Computed values

| Formula | Symmetry | System | Functional | Computed smallest direct gap [eV] |
|---|---|---|---|---|
| (11-20) B2NP surface | R3m | 5.8 Å film | HSE06 | 2.047 |
| (11-20) ordered Ba0.5Ca0.5F2 surface | R-3m | 4.2 Å film | HSE06@PBE | 7.745 |